Simulation summary

According to r²SCAN ΔSCF on r²SCAN+rVV10 geometries, a surface Ti atom (bonded to 7 Si, and to N of the adsorbate; level with the adsorbate-free surface's top heavy atom) beside intact adsorbed NH2 on clean (001) face of TiSi₂ in the C54 structure (coverage 0.64 × 10¹⁴ cm⁻²) (remark: its lab check passed, but had no case like this; the thin slab distorts; the surface is metastable, as it has a lower form) has a XPS chemical shift of Ti 2p3/2 from the substrate component of 0.61 eV, an initial-state Ti 2p3/2 chemical shift referenced to the substrate signal of 0.93 eV and a screening component of the substrate-referenced titanium 2p3/2 binding-energy shift of -0.32 eV.

At the RPBE ΔSCF on r²SCAN+rVV10 geometries level, a surface Ti atom (bonded to 5 N, and to O of the adsorbate; 0.1 Å below the adsorbate-free surface's top heavy atom) beside intact adsorbed HCOOH on bare TiN (100) substrate (coverage 0.86 × 10¹⁴ cm⁻²) (remark: its lab check passed, but had no case like this; at best metastable, as a reacted form is lower) shows a XPS chemical shift of Ti 2p3/2 from the substrate component of 0.15 eV.